Computed values

According to PBE0, a neutral P interstitial in K2P3 (Fmmm) (simulation box of 30 atoms) (remark: doubtful: the moment doesn't fit the electron count, so bands are partly filled on this k-mesh) has a calculated widest band gap in the vicinity of the Fermi level of 0.514 eV, a calculated E_LUMO − E_HOMO of 0.000 eV, a M_tot per cell of 0.500 μ_B and a maximum local spin moment of 0.068 μ_B.
According to EAM (force field), Pt5Ag (Cmmm) has a bulk modulus of 265 GPa.
At the r²SCAN level, a neutral As monovacancy in Ba4As (I4/m) (25-site supercell, μ_Ba at the Ba-rich limit) shows an E_f of 0.50 eV.
According to r2SCAN+D3(BJ)-ATM+SOC, the (100) face of Sc5AsSe5 (C2/m) (11.4-Å-thick slab) (remark: doubtful: it includes the strain energy of another functional's geometry) has a surface energy γ of 1.48 J m⁻².
According to r²SCAN, neutral interstitial H in BeCd4SSe4 (R3m) (simulation box of 40 atoms) has a max. displacement of host atoms of 0.805 angstrom.
At the r2SCAN+rVV10 level, the (11-20) surface of LiReO3 (R3c) (10.1 Å film) shows a workfunction of 4.70 eV.
According to r²SCAN, Sn8Ge7Si (P3m1) has a length of lattice vector a of 4.315 angstrom and a lattice constant c of 28.50 angstrom.
At the PET-OMAD-S (machine-learned potential) level, Ba3Ag3Al2CdGe6 (F222) shows a max. Γ phonon freq. (computed cell) of 253.8 cm^-1 and an excess enthalpy over a mechanical mixture of I-4m2 BaAgAlGe2 and I-4m2 BaAgCdGe2 of -8.008 meV atom⁻¹.